Sc2OsPb (space group P4/mmm) by r²SCAN with spin-orbit coupling -> r2SCAN+SOC band gap 0.00 eV
cubic ordered InAs<sub>0.75</sub>P<sub>0.25</sub> (space group No. 215) by r²SCAN with spin-orbit coupling -> r2SCAN+SOC band gap 0.29 eV
BiRhS (space group P213) by r²SCAN with spin-orbit coupling -> r2SCAN+SOC band gap 0.46 eV
AgCuZnSnTe4 (space group I-4) by r²SCAN with spin-orbit coupling -> r2SCAN+SOC band gap 0.00 eV
tetragonal AgAs<sub>2</sub>In<sub>3</sub>Te<sub>2</sub> (space group No. 115) by r²SCAN with spin-orbit coupling -> r2SCAN+SOC band gap 0.00 eV
pyrite-type MgTe<sub>2</sub> by r²SCAN with spin-orbit coupling -> r2SCAN+SOC band gap 1.29 eV
rhombohedral BSeW (space group No. 166) by r²SCAN with spin-orbit coupling -> r2SCAN+SOC band gap 0.00 eV